First-principles data

According to DFT (PBEsol), Cd3ZnSeTe3 [Cm] has a lowest Γ-point phonon frequency excluding acoustic modes (imaginary reported as negative) of 29.32 1/cm.
According to DFT (PBEsol), ScGa2AlN4 [No. 65] ((010) biaxial strain, ε∥ = +3%, ε⊥ = 0) (remark: doubtful: two programs disagree under PBEsol) has a lowest Γ-point phonon frequency excluding acoustic modes (imaginary reported as negative) of -80.42 1/cm.
At the DFT (PBEsol) level, Ga2GeSe [No. 122] (at a pressure of 2 GPa) shows a lowest Γ-point phonon frequency excluding acoustic modes (imaginary reported as negative) of 58.42 1/cm.
According to EAM (force field), ZrTa2Al4 [No. 139] has a lowest Γ-point phonon frequency excluding acoustic modes (imaginary reported as negative) of 57.08 1/cm.
According to MACE-MPA-0 (machine-learned potential), YIr2Al3 [P6/mmm] has a lowest Γ-point phonon frequency excluding acoustic modes (imaginary reported as negative) of 76.78 1/cm.
At the DFT (r2SCAN) level, SrAuCuGe2 [No. 119] (+0.75% equibiaxial strain in (001)) shows a lowest Γ-point phonon frequency excluding acoustic modes (imaginary reported as negative) of 19.52 1/cm.
At the r2SCAN+D3(BJ) level, Hf2ZrS4Se2 [P3m1] shows a lowest Γ-point phonon frequency excluding acoustic modes (imaginary reported as negative) of 19.19 1/cm.
According to DFT (PBEsol), Cs2PdF6 [P-3m1] has a lowest Γ-point phonon frequency excluding acoustic modes (imaginary reported as negative) of 51.49 1/cm, a mean high-frequency relative permittivity of 2.646, an orientationally averaged refractive index in the long-wavelength limit of 1.627 and a birefringence n∥ − n⊥ relative to the optic axis of -0.041.
According to MACE-MPA-0 (machine-learned potential), SrAgSn3 [I4mm] has a lowest Γ-point phonon frequency excluding acoustic modes (imaginary reported as negative) of 31.53 1/cm.
At the DFT (PBEsol) level, V3Ru2Ir [No. 12] (lattice fixed to that of V3Co2Ir) shows a lowest Γ-point phonon frequency excluding acoustic modes (imaginary reported as negative) of 107.3 1/cm.
According to PET-OMat-S (machine-learned potential), ScZn2GaAl [No. 44] (lattice fixed to that of LaZn2GaAl) has a lowest Γ-point phonon frequency excluding acoustic modes (imaginary reported as negative) of 34.70 1/cm.
At the DFT (PBEsol) level, CsK2Tl2H5 [No. 12] shows a lowest Γ-point phonon frequency excluding acoustic modes (imaginary reported as negative) of -267.0 1/cm.
At the PET-OMAD-S (machine-learned potential) level, Ti3VC2N2 [No. 99] shows a lowest Γ-point phonon frequency excluding acoustic modes (imaginary reported as negative) of 186.3 1/cm.
At the SG4 level, Mg2PtO4 [No. 65] shows a lowest Γ-point phonon frequency excluding acoustic modes (imaginary reported as negative) of 153.7 1/cm.
According to hybrid DFT (HSE06), TiPtCu [No. 187] has a lowest Γ-point phonon frequency excluding acoustic modes (imaginary reported as negative) of -35.10 1/cm.
At the DFT (PBEsol) level, B1 YN (applied [001]–[110] shear of +3.6%) shows a lowest Γ-point phonon frequency excluding acoustic modes (imaginary reported as negative) of 177.5 1/cm.
At the DFT (r2SCAN) level, Al2PAs [No. 26] (under uniaxial strain of +1.5% in the [100] direction) shows a lowest Γ-point phonon frequency excluding acoustic modes (imaginary reported as negative) of 81.38 1/cm, a lattice thermal conductivity at room temperature, averaged over x, y and z of 48.17 W/m·K and an isotropic average of the lattice thermal conductivity tensor at room temperature in the absence of isotopic disorder of 48.17 W/m·K.
According to DFT (PBEsol), stannite Cu2HgSnSe4 [I-42m] (+1.5% shear strain between [001] and [110]) has a lowest Γ-point phonon frequency excluding acoustic modes (imaginary reported as negative) of 36.16 1/cm.
At the DFT (PBEsol) level, LaAuSe2 [No. 58] ((010) biaxial strain, ε∥ = -4.5%, ε⊥ = 0) shows a lowest Γ-point phonon frequency excluding acoustic modes (imaginary reported as negative) of -31.09 1/cm.
According to hybrid DFT (HSE06), Al6TeO12 [No. 148] has a lowest Γ-point phonon frequency excluding acoustic modes (imaginary reported as negative) of 240.3 1/cm.
According to hybrid DFT (HSE06), LaCoZnGa2 [I-4m2] has a lowest Γ-point phonon frequency excluding acoustic modes (imaginary reported as negative) of 86.45 1/cm.
According to DFT (PBEsol), Zr4RuCu [No. 65] (+1% equibiaxial strain in (100)) has a lowest Γ-point phonon frequency excluding acoustic modes (imaginary reported as negative) of 88.42 1/cm.
At the DFT (r2SCAN) level, CaTi2O4-type MgAl2O4 (under uniaxial strain of +0.5% in the [001] direction) shows a lowest Γ-point phonon frequency excluding acoustic modes (imaginary reported as negative) of 118.4 1/cm, a mean high-frequency relative permittivity of 3.090 and an orientationally averaged refractive index in the long-wavelength limit of 1.758. Experimentally, unstrained MgAl2O4 (Fd-3m) has an electronic permittivity of 2.95 (square of refractive index, labelled sodium D line). Experimentally, unstrained MgAl2O4 (spinel, Fd-3m) has a refractive index of 1.723 (at 589 nm, synthetic).
According to DFT (r2SCAN), CdZn3Te4 [No. 115] (+0.8% equibiaxial strain in (001)) has a lowest Γ-point phonon frequency excluding acoustic modes (imaginary reported as negative) of 38.59 1/cm, a mean high-frequency relative permittivity of 7.807 and an orientationally averaged refractive index in the long-wavelength limit of 2.794.
According to DFT (r2SCAN), PtSnSe [No. 29] has a lowest Γ-point phonon frequency excluding acoustic modes (imaginary reported as negative) of 81.85 1/cm, a lattice thermal conductivity at room temperature, averaged over x, y and z of 9.603 W/m·K and an isotropic average of the lattice thermal conductivity tensor at room temperature in the absence of isotopic disorder of 9.781 W/m·K.
According to PET-OMat-S (machine-learned potential), ScAlSi [No. 139] has a lowest Γ-point phonon frequency excluding acoustic modes (imaginary reported as negative) of 139.6 1/cm.
According to DFT (r2SCAN), CsK2ScP2O8 [P-3m1] (+2.4% uniaxial strain along [11-20]) has a lowest Γ-point phonon frequency excluding acoustic modes (imaginary reported as negative) of 62.11 1/cm, a mean high-frequency relative permittivity of 2.851 and an orientationally averaged refractive index in the long-wavelength limit of 1.688.
According to DFT (PBEsol), SrCaO2 [No. 123] (at a pressure of 6 GPa) has a lowest Γ-point phonon frequency excluding acoustic modes (imaginary reported as negative) of 151.8 1/cm, a lattice thermal conductivity at room temperature, averaged over x, y and z of 11.76 W/m·K, a lattice thermal conductivity κ⊥ (normal to c) at room temperature of 12.30 W/m·K, a lattice thermal conductivity parallel to c (300 K) of 10.68 W/m·K and an isotropic average of the lattice thermal conductivity tensor at room temperature in the absence of isotopic disorder of 11.88 W/m·K.
At the DFT (PBEsol) level, PbHg3TeSe3 [No. 8] (lattice fixed to that of CdHg3TeSe3) shows a lowest Γ-point phonon frequency excluding acoustic modes (imaginary reported as negative) of 23.54 1/cm.
At the DFT (PBEsol) level, Ba2ZnO3 [No. 71] shows a lowest Γ-point phonon frequency excluding acoustic modes (imaginary reported as negative) of -114.6 1/cm.
At the DFT (r2SCAN) level, K2ScTlI6 [No. 146] shows a lowest Γ-point phonon frequency excluding acoustic modes (imaginary reported as negative) of 29.77 1/cm, a mean high-frequency relative permittivity of 3.810 and an orientationally averaged refractive index in the long-wavelength limit of 1.952.
At the HSE06+D3(BJ) level, ZnN2F2 [No. 12] (at a pressure of 2 GPa) shows a lowest Γ-point phonon frequency excluding acoustic modes (imaginary reported as negative) of 72.12 1/cm.